Computed values

amorphous InGaZnO4 of low density (4.75 g/cm³), In atom (bonded to 4 O; 3.31 Å from the defect) at interstitial H (charge -1; as H on metal; nearest metals In at 1.8 Å, Ga at 2.7 Å, Zn at 2.8 Å, Ga at 3.1 Å and In at 3.3 Å)
functional: LAK on r2SCAN geometries
remark: such values missed their lab check, which had only other elements; a learned potential made the glass; usually not the lowest form at this charge
¹¹⁵In quadrupolar coupling constant C_Q: 218 MHz